{"compound": "a-InZnO (In:Zn = 1:2)", "system": "Zn atom (bonded to 4 O; 2.29 Å from the defect) at an O vacancy holding two H (charge 0; as two H on metals; the missing O was bonded to 4 In; nearest metals In at 2.3 Å, In at 2.6 Å, In at 2.6 Å, In at 2.8 Å and Zn at 3.0 Å)", "method": "DFT-r2SCAN", "remark": "not checked against measurements; a learned potential made the glass; with the core hole its sign may differ", "Zn 1s XPS binding energy shift (initial-state approximation) referenced to the mean of all Zn sites in the defect-free film [eV]": 0.52, "ΔEB(Zn 1s, initial state) with respect to the same site in the defect-free cell [eV]": 0.04}
{"compound": "a-InGaZnO₄ cooled at a rate of 3 × 10¹² K/s", "system": "Zn atom (bonded to 4 O; 3.30 Å from the defect) at an O vacancy holding one H (charge -1; as H on metal; the missing O was bonded to 2 Ga and 2 Zn; nearest metals Zn at 1.3 Å, Zn at 1.6 Å, Ga at 2.3 Å, In at 2.8 Å and Ga at 3.2 Å)", "method": "DFT-r2SCAN", "remark": "not checked against measurements; a learned potential made the glass; it may ionize in a larger cell; metals trap two of the electrons, and in HSE06 such forms are almost never as stable as charge +1; without the cell's charged background, about 0.2 eV higher per unit of positive charge; with the core hole its sign may differ", "Zn 1s XPS binding energy shift (initial-state approximation) referenced to the mean of all Zn sites in the defect-free film [eV]": -0.31, "ΔEB(Zn 1s, initial state) with respect to the same site in the defect-free cell [eV]": -0.62}
{"compound": "a-InZnO (In:Zn = 1:3)", "system": "Zn atom (bonded to 5 O; 3.75 Å from the defect) at an O vacancy holding one H (charge -1; as H on metal; the missing O was bonded to 1 In and 3 Zn; nearest metals In at 1.4 Å, Zn at 1.8 Å, Zn at 2.1 Å, Zn at 2.7 Å and Zn at 3.3 Å)", "method": "DFT-r2SCAN", "remark": "not checked against measurements; a learned potential made the glass; it may ionize in a larger cell; metals trap two of the electrons, and in HSE06 such forms are almost never as stable as charge +1; without the cell's charged background, about 0.2 eV higher per unit of positive charge; with the core hole its sign may differ", "Zn 1s XPS binding energy shift (initial-state approximation) referenced to the mean of all Zn sites in the defect-free film [eV]": -0.64, "ΔEB(Zn 1s, initial state) with respect to the same site in the defect-free cell [eV]": 0.04}
{"compound": "amorphous In-Ga-Zn-O (In:Ga:Zn = 5:1:6)", "system": "Zn atom (bonded to 4 O; 3.18 Å from the defect) at interstitial H (charge -1; as a hydroxyl; nearest metals In at 2.5 Å, In at 2.6 Å, Zn at 2.6 Å, Zn at 2.7 Å and In at 2.9 Å)", "method": "DFT-r2SCAN", "remark": "not checked against measurements; a learned potential made the glass; it may ionize in a larger cell; metals trap two of the electrons, and in HSE06 such forms are almost never as stable as charge +1; includes a lasting rearrangement of the glass; without the cell's charged background, about 0.2 eV higher per unit of positive charge; with the core hole its sign may differ", "Zn 1s XPS binding energy shift (initial-state approximation) referenced to the mean of all Zn sites in the defect-free film [eV]": -0.02, "ΔEB(Zn 1s, initial state) with respect to the same site in the defect-free cell [eV]": -0.24}
{"compound": "a-InZnO (In:Zn = 1:1)", "system": "Zn atom (bonded to 4 O; 3.89 Å from the defect) at an O vacancy holding two H (charge 0; as two H on metals; the missing O was bonded to 2 In and 1 Zn; nearest metals Zn at 1.9 Å, In at 2.0 Å, In at 2.1 Å, In at 3.1 Å and In at 3.4 Å)", "method": "DFT-r2SCAN", "remark": "not checked against measurements; a learned potential made the glass; includes a lasting rearrangement of the glass; with the core hole its sign may differ", "Zn 1s XPS binding energy shift (initial-state approximation) referenced to the mean of all Zn sites in the defect-free film [eV]": 0.22, "ΔEB(Zn 1s, initial state) with respect to the same site in the defect-free cell [eV]": 0.00}
{"compound": "a-GaZnO (Ga:Zn = 1:5)", "system": "Zn atom (bonded to 4 O; 2.96 Å from the defect) at interstitial H (charge -1; as a hydroxyl; nearest metals Zn at 2.5 Å, Zn at 2.6 Å, Zn at 2.7 Å, Zn at 3.0 Å and Zn at 3.0 Å)", "method": "DFT-r2SCAN", "remark": "not checked against measurements; a learned potential made the glass; it may ionize in a larger cell; metals trap two of the electrons, and in HSE06 such forms are almost never as stable as charge +1; without the cell's charged background, about 0.2 eV higher per unit of positive charge; with the core hole its sign may differ", "Zn 1s XPS binding energy shift (initial-state approximation) referenced to the mean of all Zn sites in the defect-free film [eV]": -0.05, "ΔEB(Zn 1s, initial state) with respect to the same site in the defect-free cell [eV]": 0.24}
{"compound": "amorphous In-Ga-Zn oxide (In:Ga:Zn = 4:2:3)", "system": "Zn atom (bonded to 4 O; to 5 O without the defect; 3.46 Å from the defect) at an O vacancy holding two H (charge +2; as one H on metal and a hydroxyl; the missing O was bonded to 1 In, 1 Ga and 2 Zn; nearest metals Ga at 1.8 Å, Zn at 2.1 Å, In at 2.5 Å, Zn at 2.9 Å and Zn at 3.5 Å)", "method": "DFT-r2SCAN", "remark": "not checked against measurements; a learned potential made the glass; without the cell's charged background, about 0.2 eV higher per unit of positive charge; with the core hole its sign may differ", "Zn 1s XPS binding energy shift (initial-state approximation) referenced to the mean of all Zn sites in the defect-free film [eV]": 0.14, "ΔEB(Zn 1s, initial state) with respect to the same site in the defect-free cell [eV]": 0.20}
{"compound": "amorphous In-Ga-Zn-O (In:Ga:Zn = 1:1:2)", "system": "Zn atom (bonded to 5 O; to 4 O without the defect; 3.15 Å from the defect) at an O vacancy holding two H (charge 0; as two H on metals; the missing O was bonded to 2 In and 2 Zn; nearest metals Zn at 2.1 Å, Zn at 2.2 Å, In at 2.2 Å, In at 2.5 Å and Zn at 3.5 Å)", "method": "DFT-r2SCAN", "remark": "not checked against measurements; a learned potential made the glass; with the core hole its sign may differ", "Zn 1s XPS binding energy shift (initial-state approximation) referenced to the mean of all Zn sites in the defect-free film [eV]": -0.09, "ΔEB(Zn 1s, initial state) with respect to the same site in the defect-free cell [eV]": -0.14}